compound & symmetry & functional & CBM effective mass [m₀] \\
\hline
Zn₃P₂O₈ & P1̄, triclinic & DFT (PBEsol) & 0.42 \\